First-principles data

* rhombohedral barium titanium oxide, Ni_Ba: DD-RSH-CAM d_NN(Ni–O) at q = +2 1.85 angstrom, distance of the Ni atom from the lattice site, charge +2 1.17 angstrom, d_NN(Ni–O) at q = +1 1.83 angstrom, distance of the Ni atom from the lattice site, charge +1 1.43 angstrom, d_NN(Ni–O) at q = 0 1.97 angstrom, distance of the Ni atom from the lattice site, charge 0 1.21 angstrom
* hydroxylated wurtzite ZnO(10-10), with 3.0 terminal OH, 3.0 bridging OH and 3.0 H2O per nm², reaction O-H* + Sn(NMe2)4 → O-Sn(NMe2)3* + HNMe2 (first ligand exchange), 1.34 nm² cell: HSE06-D3(BJ)//r2SCAN+rVV10 (remark: r2SCAN+rVV10 missed its lab check on barriers; a barrierless path may exist) energy barrier measured from the adsorbed state 0.00 eV, apparent activation energy (TS relative to the separated reactants) -1.22 eV, energy barrier of the reverse surface reaction, from adsorbed products 0.07 eV, effective energy barrier including the desorption step (largest climb from any state to any later state) 0.22 eV
* near-interfacial H_i defect in an a-La2O3/a-HfO2 stack, 2.6 Å into the amorphous HfO2 from interface 1, bonded to 1 O at charge +1, bonded to 1 Hf + 2 La at charge -1: HSE06 (remark: one site in one model; a metastable level; the H stays a proton, with its electrons on the stack's own atoms; not converged with the cell's size; a charge may be bound only by the small cell; this method missed its lab check) defect level (+1/0) above E_V of a-La2O3 4.21 eV, E_c − E(+1/0), amorphous La2O3 0.51 eV, defect level (+1/0) above E_V of a-HfO2 4.89 eV, E_c − E(+1/0), amorphous HfO2 0.66 eV
* (10-10)-oriented ruthenium with 2.2 × 10¹⁴ oxygen atoms/cm² added to its bare surface, recoil ejection of O from the surface, kick along the outward normal to the O atom, which has 3 O-Ru bonds to the surface and is outermost, 0.92 nm² cell at 0 K: r2SCAN molecular dynamics (remark: this method missed its lab check on differences between elements' cohesive energies) threshold recoil energy E_th 6.15 eV
* 4H-SiC (space group P63mc), Be on Si's site, 4H polytype, charge -1, spin 1/2, on the hexagonal site of Si, about Cs symmetry, nucleus: C with 1 Be at 1.83 Å and 3 Si at 1.84 to 1.85 Å, 3.23 Å from the atom with the most spin: HSE06 smallest-magnitude principal value of the ¹³C hyperfine tensor 3.83 MHz, ¹³C hyperfine principal value A_2 (intermediate in magnitude) 4.28 MHz, ¹³C hyperfine tensor eigenvalue with the largest absolute value 14.4 MHz, core spin-polarisation contribution to the ¹³C Fermi contact term -3.44 MHz
* PdCl2 bulk (space group Pnnm), etch reaction PdCl2(s) + 2 H2O(g) → Pd(OH)2(g) + 2 HCl(g): r2SCAN+rVV10 ΔE_rxn per atom removed (overall reaction) 4.71 eV
* HO2⁻ cleavage of the Si–N bond in Si(NH2)F2–N(SiH3)2 (Si3N4 cluster model) in aqueous solution, without O–O bond scission, 3 further explicit waters, etchant at 1 mol/L, associative path: LC-ωPBE-D3(BJ)/SMD//B3LYP-D4 (remark: this method missed its lab check; in ωB97M-V/SMD it lies below a neighboring minimum, so is no barrier from that side) ΔG‡ of TS4 measured from the separated reactants at 25 °C (step with 2 H transfers) -10.1 kJ mol⁻¹
* tungsten carbide (space group P-6m2, no. 187), WC-type structure, in biaxial tension in (11-20), equal strains in the plane, free along its normal: r2SCAN true stress averaged over the two in-plane directions at ε_biax = 0.8% 7.26 GPa, true stress averaged over the two in-plane directions at ε_biax = 2% 17.6 GPa, true stress averaged over the two in-plane directions at ε_biax = 4% 32.7 GPa, true stress averaged over the two in-plane directions at ε_biax = 6% 45.2 GPa, true stress averaged over the two in-plane directions at ε_biax = 8% 55.1 GPa, true stress averaged over the two in-plane directions at ε_biax = 10% 62.3 GPa
* Al2O3 on GaN(0001), Ga atom (bonded to 2 O at 1.87 to 2.07 Å and 2 N at 1.96 to 1.97 Å; 2.6 Å from the defect's centre; 0.5 Å into the GaN from the interface at the Ga face (0001) of GaN) at an N vacancy with added 2 F (charge +1; 1.1 Å into the GaN from the interface at the Ga face (0001) of GaN) in a stack: r2SCAN ΔSCF on HSE06 geometries (remark: atoms' shifts narrowly missed their lab check; one small model of the interface; the glass has partly ordered; includes a wider rearrangement of the stack) Ga 2p BE shift vs. the same atom without the defect 0.74 eV
* product complex of the gas-phase ligand exchange Ru(Me-amd)2(CO)2 + SiH2I2 → Ru(Me-amd)I(CO)2 + SiH2IN(C(CH3)(NCH3))(CH3), singlet; Me-amd: N,N'-dimethylacetamidinate: ωB97X-D3(BJ) Si–N distance (bond formed in the reaction) 1.81 angstrom, MBO of the Si–N bond that forms in the reaction 1.56
* hydrogen diffusion along the (001) Σ5 twist boundary in fcc Ir: PBEsol (remark: the same calculation in r2SCAN missed its lab check) energy barrier for interstitial hydrogen migration parallel to [310] 0.42 eV, energy barrier for interstitial hydrogen migration parallel to [-130] 0.41 eV
* IrAl (space group Pm-3m, no. 221), He interstitial migration: RPBE on rescaled r2SCAN geometries (remark: not checked against measurements; the real crystal is probably full of vacancies, unlike this ideal one) migration energy for three-dimensional diffusion excluding zero-point energy 0.86 eV, 3D diffusion barrier with r2SCAN zero-point correction 0.80 eV
* an extra Mg atom in amorphous W64B20N16, relaxed from the largest voids, mean over sites: r2SCAN (remark: a learned potential made the glass) electrons lost by Mg at the lowest-barrier hop's transition state (Bader analysis) 1.62 e, atomic volume of Mg from Bader analysis, saddle point of the easiest hop 4.7 Å3, Mg magmom at the transition state of the easiest hop 0 μ_B, d_min(Mg–X), X = any atom, at the lowest-energy-barrier saddle point 2.01 angstrom
* Al2O3 (amorphous, bare surface), surface Al atom (bonded to 3 O, and to Cl of the adsorbate; 0.5 Å below the adsorbate-free surface's top heavy atom) beside intact adsorbed AlCl3, coverage 0.90 per nm²: HSE06 ΔSCF on r2SCAN+rVV10 geometries (remark: its lab check passed, but had no case like this; one small patch, and a learned potential made the glass; partly dissociated, with a bond stretched by over 18%; a bond of the surface opens) Al 2p3/2 core-level shift with respect to the substrate line 0.79 eV
* cubic strontium titanium oxide, Ag_i: r2SCAN d_NN(Ag–O) at q = +3 1.97 angstrom, d_NN(Ag–O) at q = +2 2.09 angstrom, d_NN(Ag–O) at q = +1 2.19 angstrom
* w-aluminum nitride, Zn_Al–Zn_Al center, charge +1, spin 3/2, about Cs symmetry, nucleus: Al with 4 N at 1.87 to 1.91 Å, 1.91 Å from the atom with the most spin, mean of 2 alike, the higher in isotropic coupling's size of 2 such: r2SCAN on HSE06 geometries ²⁷Al nuclear quadrupole coupling constant (NQCC) 4.85 MHz, atomic spin population (Voronoi partitioning) -0.003 electrons